Calculated properties

HSE06 ΔSCF on r2SCAN geometries run on monoclinic HfO2 (No. 14), arsenic incorporated on the oxygen sublattice, charge -1, on the O site with 3 Hf at 2.04 to 2.14 Å, atom: O with 3 Hf at 2.08 to 2.18 Å and 1 O at 2.64 Å, 2.7 Å from the defect (remark: such values missed their lab check) finished: core-level O 1s binding-energy shift (relative to the same site in the perfect crystal) = -0.72 eV, core-level O 1s binding-energy shift (relative to the mean over O's sites in the perfect crystal) = -0.98 eV
r2SCAN ΔSCF run on amorphous gallium zinc oxide with an atomic Ga:Zn ratio of 1:1, O atom (of a hydroxyl; neighbours Ga at 1.87 Å (which has 4 O), Ga at 2.06 Å (5 O); H at 0.972 Å; 0.97 Å from the defect) at interstitial H (charge +1; as a hydroxyl; nearest metals Ga at 2.4 Å, Ga at 2.4 Å, Ga at 2.9 Å, Ga at 3.1 Å and Ga at 3.7 Å) (remark: a learned potential made the glass; without the cell's charged background, about 0.2 eV higher per unit of positive charge) finished: core-level O 1s binding-energy shift (relative to its element's mean in the defect-free film) = 1.74 eV
LAK ΔSCF on r2SCAN geometries run on amorphous InGaZnO_x (In/Ga/Zn molar ratio 3/1/2), O atom (neighbours Zn at 1.88 Å (which has 4 O), Zn at 1.91 Å (4 O), In at 2.14 Å (6 O)), quenched structure 2, no defects (remark: not checked against measurements; a learned potential made the glass) finished: core-level O 1s binding-energy shift (relative to its element's mean in the defect-free film) = -0.20 eV
r2SCAN ΔSCF on r2SCAN+rVV10 geometries run on Si0.5Ge0.5(100)-2×1 with 1 ML of H (one on every dimer atom), O atom (in C3H7O2; bonded to C, and to Si of the surface) of reacted EtCOOH (turned into C3H7O2 (with H from the slab, on Si)), coverage 0.82 × 10¹⁴ cm⁻² (remark: not checked against measurements; one random arrangement of the alloy; other products may be lower) finished: core-level O 1s binding-energy shift (relative to O bonded to C in gaseous EtCOOH) = -1.65 eV, initial-state part of the O 1s shift (relative to O bonded to C in gaseous EtCOOH) = 0.79 eV, final-state (screening) part of the O 1s shift (relative to O bonded to C in gaseous EtCOOH) = -2.44 eV
r2SCAN ΔSCF run on amorphous InGaZnO_x (In/Ga/Zn molar ratio 4/2/3), O atom (of a hydroxyl; neighbours In at 2.17 Å (which has 5 O), In at 2.32 Å (6 O), In at 2.34 Å (6 O); H at 0.974 Å; 0.97 Å from the defect) at interstitial H (charge +1; as a hydroxyl; nearest metals Zn at 2.4 Å, In at 2.4 Å, In at 2.7 Å, In at 2.8 Å and In at 3.0 Å) (remark: a learned potential made the glass; without the cell's charged background, about 0.2 eV higher per unit of positive charge) finished: core-level O 1s binding-energy shift (relative to its element's mean in the defect-free film) = 1.14 eV
r2SCAN ΔSCF on r2SCAN+rVV10 geometries run on bare a-InGaZnO4, O atom (bonded to Ru) of intact adsorbed RuO4, coverage 0.86 × 10¹⁴ cm⁻² (remark: not checked against measurements; one small patch, and a learned potential made the glass; less sure, as electrons probably drifted into a level that the hole pulls down) finished: core-level O 1s binding-energy shift (relative to O bonded to Ru in gaseous RuO4) = -2.15 eV, final-state (screening) part of the O 1s shift (relative to O bonded to Ru in gaseous RuO4) = -2.75 eV
HSE06 ΔSCF on r2SCAN geometries run on amorphous InGaZnO_x (In/Ga/Zn molar ratio 1/1/4), O atom (neighbours Ga at 1.88 Å (which has 3 O), Zn at 1.95 Å (4 O), Zn at 2.01 Å (4 O), In at 2.39 Å (5 O); 2.67 Å from the defect) at an O vacancy holding one H (charge -1; as H on metal; the missing O was bonded to 1 In, 1 Ga and 1 Zn; nearest metals Ga at 2.0 Å, In at 2.1 Å, Zn at 2.4 Å, In at 3.2 Å and Zn at 3.5 Å) (remark: not checked against measurements; a learned potential made the glass; it may ionize in a larger cell; metals trap two of the electrons, and in HSE06 such forms are almost never as stable as charge +1; without the cell's charged background, about 0.2 eV higher per unit of positive charge) finished: core-level O 1s binding-energy shift (relative to its element's mean in the defect-free film) = -0.21 eV
r2SCAN ΔSCF run on α-quartz SiO2, complex of arsenic incorporated on the silicon sublattice and germanium incorporated on the silicon sublattice, charge +1, atom: O with 1 As at 1.68 Å and 1 Ge at 1.80 Å, 1.7 Å from the defect (remark: such values missed their lab check) finished: core-level O 1s binding-energy shift (relative to the perfect crystal) = 1.82 eV, initial-state part of the O 1s shift (relative to the perfect crystal) = 2.63 eV, final-state (screening) part of the O 1s shift (relative to the perfect crystal) = -0.81 eV
PBEsol ΔSCF on r2SCAN geometries run on monoclinic ZrO2, antimony incorporated on the zirconium sublattice, charge +1, atom: O with 3 Zr at 2.10 to 2.18 Å and 1 Sb at 2.62 Å, 2.6 Å from the defect (remark: such values missed their lab check) finished: core-level O 1s binding-energy shift (relative to the same site in the perfect crystal) = -0.27 eV, core-level O 1s binding-energy shift (relative to the mean over O's sites in the perfect crystal) = -0.05 eV
LAK ΔSCF on r2SCAN geometries run on amorphous InGaZnO_x (In/Ga/Zn molar ratio 1/3/2), O atom (neighbours Ga at 1.91 Å (which has 4 O), Ga at 1.95 Å (4 O), Zn at 2.01 Å (4 O), In at 2.29 Å (5 O); 2.62 Å from the defect) at an O vacancy (charge 0; the missing O was bonded to 2 In, 1 Ga and 1 Zn; nearest metals In at 1.4 Å, Ga at 1.6 Å, In at 2.5 Å, Zn at 2.6 Å and Ga at 3.7 Å) (remark: not checked against measurements; a learned potential made the glass) finished: core-level O 1s binding-energy shift (relative to its element's mean in the defect-free film) = 0.91 eV
PBEsol ΔSCF on HSE06 geometries run on SiO2 on 4H-SiC(11-20), O atom (bonded to 2 Si at 1.62 to 1.63 Å with an angle of 139°; 3.2 Å from the defect's centre; 3.5 Å into the amorphous SiO2 from the interface) at interstitial C (charge -1; spin moment 1 μB; 4.5 Å into the amorphous SiO2 from the interface) in a stack (remark: atoms' shifts narrowly missed their lab check; one small model of the interface; the mean of any spin-split line) finished: core-level O 1s binding-energy shift (relative to the mean line inside the amorphous SiO2 without the defect) = -0.23 eV
LAK ΔSCF on r2SCAN geometries run on amorphous InGaZnO_x (In/Ga/Zn molar ratio 1/1/2), O atom (neighbours Ga at 1.82 Å (which has 4 O), Ga at 1.82 Å (4 O), In at 2.21 Å (6 O); 2.55 Å from the defect) at an O vacancy holding one H (charge +1; as H on metal; the missing O was bonded to 1 Ga and 2 Zn; nearest metals Zn at 1.7 Å, Zn at 1.8 Å, Ga at 2.6 Å, Zn at 3.1 Å and Ga at 3.2 Å) (remark: not checked against measurements; a learned potential made the glass; without the cell's charged background, about 0.2 eV higher per unit of positive charge) finished: core-level O 1s binding-energy shift (relative to its element's mean in the defect-free film) = 0.27 eV
LAK ΔSCF on r2SCAN geometries run on amorphous indium gallium oxide with an atomic In:Ga ratio of 1:2, O atom (neighbours Ga at 1.98 Å (which has 5 O), In at 2.13 Å (5 O), Ga at 2.14 Å (6 O), In at 2.22 Å (6 O)), quenched structure 2, no defects (remark: not checked against measurements; a learned potential made the glass) finished: core-level O 1s binding-energy shift (relative to its element's mean in the defect-free film) = -0.01 eV
r2SCAN ΔSCF on HSE06 geometries run on all-amorphous SiO2-on-InGaZnO4 stack, O atom (bonded to 1 H at 0.98 Å, 1 Ga at 1.85 Å and 1 In at 2.29 Å; bonded to the added H; 2.0 Å into the amorphous InGaZnO4 from the interface) at an O vacancy with added H (charge +3; 1.2 Å into the amorphous InGaZnO4 from the interface) in a stack (remark: atoms' shifts narrowly missed their lab check; one small model of the interface; includes a wider rearrangement of the stack; atoms move off their sites; the passivant doesn't stay bonded at the defect) finished: core-level O 1s binding-energy shift (relative to the same atom without the defect) = 2.15 eV
HSE06 ΔSCF run on HfO2/SiO2 on Si(001) (model 2), O atom (bonded to 2 Si at 1.61 to 1.72 Å with an angle of 159°; 1.7 Å from the defect's centre; 0.1 Å into the amorphous SiO2 from the Si/SiO2 interface at the channel's upper face) at a Si dangling bond (backed by two Si and one O) (charge -1; 0.2 Å into the Si from the Si/SiO2 interface at the channel's upper face) in a stack (remark: atoms' shifts narrowly missed their lab check; one small model of the interface) finished: core-level O 1s binding-energy shift (relative to the mean line inside the amorphous SiO2 on the channel's upper face without the defect) = -2.29 eV
r2SCAN ΔSCF run on amorphous indium zinc oxide with an atomic In:Zn ratio of 1:2, O atom (neighbours Zn at 1.99 Å (which has 5 O), Zn at 2.00 Å (4 O), Zn at 2.01 Å (4 O), In at 2.15 Å (5 O); 2.54 Å from the defect) at interstitial H (charge -1; as H on metal; nearest metals Zn at 1.6 Å, Zn at 1.8 Å, Zn at 2.3 Å, Zn at 3.1 Å and In at 3.3 Å) (remark: not checked against measurements; a learned potential made the glass; usually not the lowest form at this charge; includes a lasting rearrangement of the glass; without the cell's charged background, about 0.2 eV higher per unit of positive charge) finished: core-level O 1s binding-energy shift (relative to its element's mean in the defect-free film) = -0.43 eV